First-principles data

## Rb2KNaTe4 [P-6m2]
DFT-PBE results
density: 3.46 g/cm³
energy above competing phases: 49 meV/atom
cohesive energy: 2.43 eV/atom